- orthorhombic ordered Mg₀.₈Zn₀.₂O (Immm, No. 71): DFT-PBEsol harmonic mean of the directional hole effective masses 2.123 mₑ, GH 112.2 GPa, E_VRH 274.6 GPa, Hill-averaged Poisson ratio 0.224, vL (polycrystal) 8.588 km s⁻¹
- tetragonal NaAg₄Br₅ (I4/mmm, No. 139): DFT-r2SCAN harmonic mean of the directional hole effective masses 0.727 mₑ
- orthorhombic Cd₃Zn₂Se₂S₂Te (Imm2, No. 44): optB88-vdW (remark: doubtful: the gap is so narrow that the bands may be inverted) harmonic mean of the directional hole effective masses 0.190 mₑ
- In2Ga2AsP2Sb (P2): DFT-HSE06 harmonic mean of the directional hole effective masses 0.120 mₑ, E_mix (ref. In₂Ga₂P₃Sb and In₂Ga₂As₃Sb, both Cmm2) 2.805 meV atom⁻¹
- orthorhombic B₅As₂Sb₃ (Imm2, No. 44): GAM harmonic mean of the directional hole effective masses 0.242 mₑ
- orthorhombic BeZn₃SeTe₃ (Amm2, No. 38): r2SCAN+D4 harmonic mean of the directional hole effective masses 0.272 mₑ
- RbLiCaTe2 (I-4m2): DFT-PBEsol harmonic mean of the directional hole effective masses 1.000 mₑ, GH 5.43 GPa, E_VRH 14.55 GPa, elastic stiffness c11 30.46 GPa, elastic stiffness c12 9.05 GPa
- cubic Bi₁₂SnO₂₀ (I23, No. 197): DFT-PBEsol harmonic mean of the directional hole effective masses 0.834 mₑ, GH 33.89 GPa, E_VRH 85.06 GPa, elastic stiffness c11 122.5 GPa, elastic stiffness c12 25.58 GPa
- monoclinic Al₂SSe₂ (C2/m, No. 12): DFT-PBEsol (remark: doubtful) harmonic mean of the directional hole effective masses 0.624 mₑ
- cubic SrPdF₆ (Fm3̄m, No. 225): DFT-PBEsol (remark: doubtful) harmonic mean of the directional hole effective masses 5.507 mₑ
- rhombohedral Sc₂CS (R3m, No. 160): mBJ harmonic mean of the directional hole effective masses 0.570 mₑ
- monoclinic SnPtS₂Se₂ (C2/m, No. 12): DFT (LDA) (remark: doubtful: the gap is so narrow that the bands may be inverted) harmonic mean of the directional hole effective masses 0.384 mₑ
- tetragonal Li₂MgTiSe₄ (I4̄, No. 82): DFT-PBEsol harmonic mean of the directional hole effective masses 1.168 mₑ, GH 9.70 GPa, E_VRH 26.48 GPa, elastic stiffness c11 43.11 GPa, elastic stiffness c12 25.71 GPa
- rhombohedral Rb₃NbSe₃Te (R3m, No. 160): r2SCAN+D3(BJ) harmonic mean of the directional hole effective masses 1.533 mₑ
- monoclinic InAl₂P₂As (Cm, No. 8): DFT (LDA) harmonic mean of the directional hole effective masses 0.264 mₑ, GH 40.62 GPa, E_VRH 104.1 GPa, Hill-averaged Poisson ratio 0.281, Vickers hardness (empirical model) 6.134 GPa
- monoclinic CaAsH (P2₁/m, No. 11): rSCAN harmonic mean of the directional hole effective masses 0.279 mₑ
- tetragonal KAgGa₂S₄ (I4̄2m, No. 121): r2SCAN+D3(BJ) (remark: doubtful) harmonic mean of the directional hole effective masses 1.669 mₑ
- Ba3CaS4 (P4/mmm): mTASK (remark: doubtful) harmonic mean of the directional hole effective masses 0.752 mₑ
- trigonal KRhSe₂ (P3̄m1, No. 164): HLE17 harmonic mean of the directional hole effective masses 1.809 mₑ
- monoclinic ordered Mg₀.₇₅Hg₀.₂₅O (C2/m, No. 12): DFT (LDA) harmonic mean of the directional hole effective masses 1.205 mₑ
- monoclinic Cs₂KRbPt₂C₄ (Cm, No. 8): DFT (LDA) (remark: doubtful) harmonic mean of the directional hole effective masses 0.393 mₑ
- orthorhombic Ba₃Ca₄O₇ (Immm, No. 71): DFT-r2SCAN harmonic mean of the directional hole effective masses 0.914 mₑ
- tetragonal Sc₂ZnGeN₄ (I4̄, No. 82): DFT-PBEsol (remark: doubtful) harmonic mean of the directional hole effective masses 3.192 mₑ
- Cu2CdSiSe2Te2 (C2): DFT (LDA) harmonic mean of the directional hole effective masses 0.136 mₑ
- CaCsSCl (R3m): rVV10 (remark: doubtful) harmonic mean of the directional hole effective masses 1.657 mₑ
- monoclinic Pb₄CdTe₂Se₃ (Cm, No. 8): DFT-PBEsol (remark: doubtful: the gap is so narrow that the bands may be inverted) harmonic mean of the directional hole effective masses 0.348 mₑ
- monoclinic K₃Na₃O₂S (Cm, No. 8): DFT-PBEsol (remark: doubtful) harmonic mean of the directional hole effective masses 6.999 mₑ
- CsH2PO3S (Cm): DFT-PBEsol (remark: doubtful) harmonic mean of the directional hole effective masses 2.264 mₑ
- Ti2Rh2SbAs (P-4m2): DFT-r2SCAN harmonic mean of the directional hole effective masses 0.592 mₑ
- orthorhombic FrPtH (Cmcm, No. 63): DFT-HSE06 (remark: doubtful) harmonic mean of the directional hole effective masses 0.924 mₑ
- monoclinic Y₂ScCu₃O₆ (C2/m, No. 12): DFT-r2SCAN (remark: doubtful) harmonic mean of the directional hole effective masses 4.181 mₑ
- monoclinic Ba₃Sr₃O₂S₄ (Cm, No. 8): DFT-r2SCAN harmonic mean of the directional hole effective masses 0.764 mₑ, maximum zone-centre phonon frequency ω_max of the modelled cell 327.4 1/cm, E_mix (ref. Ba₃OS₂ and Sr₃OS₂, both P3̄m1) 20.38 meV atom⁻¹